Formula; Space group; System; Method; Remark; Result
HfTa₂N; #129; -; r²SCAN; without LO-TO splitting; highest-frequency Γ mode without LO–TO splitting 554 cm-1
AlRhPdZn; Imm2; -; optPBE-vdW; -; calculated energy gap 0.00 eV
Be3Zn3Te4Se2; P1; -; r²SCAN; -; static dielectric constant κ 9.3
La2SeF2Cl2; R-3m; -2.4% uniaxial strain along [1-100]; r²SCAN+D3(BJ); -; volume per atom 22.4 A^3/atom
AlB₄N₅; #160; -; PET-OMat-S+D3(BJ) (machine-learned potential); -; "shear modulus (VRH average) 258.9 GPa; aggregate Young's modulus Y (VRH) 610.8 GPa; elastic modulus C11 693.7 GPa; elastic modulus C12 146.6 GPa; elastic modulus C13 73.32 GPa; elastic modulus C33 891.9 GPa"
Lu₃SeS₂; #164; -; r²SCAN; -; ρλ along the c-axis 13.91 10⁻¹⁶ Ω m²
Mg2Hg2Se3Te; P3m1; -; vdW-DF3-opt1; without LO-TO splitting; highest-frequency Γ mode without LO–TO splitting 304 cm-1
YSc₃O₈; #8; -; r²SCAN; -; formation energy per atom -3.15 eV/atom